Simulation summary

At the GGA-PBEsol level, the neutral point defect v_V in corundum vanadium sesquioxide (40-atom simulation cell) shows a D(E) averaged from about 0.4 eV below to about 0.4 eV above E_F of 0.563 states/eV per atom, a near-E_F spin polarization of 27.07 %, a M_tot per cell of 14.89 Bohr magnetons and a highest spin magnetic moment among all atomic sites of 1.078 Bohr magnetons.